crystal; space group; system; theory; remark; result
monoclinic Al4B2O; Cm; -; MACE-MPA-0 (machine-learned potential); -; "G_VRH 28.87 GPa; isotropic Young's modulus in the Voigt–Reuss–Hill (VRH) scheme 77.04 GPa; frequency of the highest optical mode at Γ in the computed cell 770.1 1/cm; mixing energy relative to B6O and Al6O in the R-3m structure 175.6 meV per atom; Poisson's ratio νH in the Hill approximation 0.334; longitudinal wave speed cL in a polycrystal 7.023 km/s"
Ga2O3; -; thin film exposing the (100) face, thickness of about 12 Å, with substitution of the outermost Ga by In; HSE06@PBE; -; E_vac − E_CBM 3.9 eV
AlHfZrNbO8; I-4; -; PBEsol; -; ΔEf -3.3 eV atom⁻¹
hexagonal ScCu2N2I; P-6m2; neutral Vac(Sc) center, periodic cell with 24 atoms; PBEsol; doubtful: a reported test of magnetic order or of stability may not show what is said of it; electronic DOS in a window of about ±0.4 eV centered on the Fermi energy 0.523 states/eV per atom
rhombohedral Ga2Al2As3Sb; R3m; neutral Al(Ga) center (next to 4 As), 32-atom host supercell, chemical potentials taken from the elemental phases; PBEsol; doubtful: it includes the strain energy of another functional's geometry; E_form -0.3 eV
rhombohedral KInS2; R-3m; -; LDA; -; "computed largest energy gap near the Fermi level 1.690 eV; computed gap between the highest occupied and lowest unoccupied levels 1.690 eV"
Sr2Pt2Cd; Immm; -; LDA; -; electronic DOS in a window of about ±0.2 eV centered on the Fermi energy 0.441 states/eV per atom
MgGeN2; P3m1; -; PET-MAD-S 1.6 (machine-learned potential); without LO-TO splitting; top zone-centre optical mode 851 1/cm